Simulation summary

Hf on Al's site near the interface of amorphous HfO2 on amorphous Al2O3, 2.1 Å into the amorphous Al2O3 from interface 1, at a site bonded to 5 O by hybrid DFT (HSE06) (remark: one site in one model; one charge is only metastable; the glass itself may hold the carrier; this method missed its lab check) -> transition level above valence band of amorphous HfO2 (+1/0) 5.40 eV, transition level below conduction band of amorphous HfO2 (+1/0) 0.15 eV, transition level above valence band of amorphous Al2O3 (+1/0) 5.47 eV, transition level below conduction band of amorphous Al2O3 (+1/0) -0.04 eV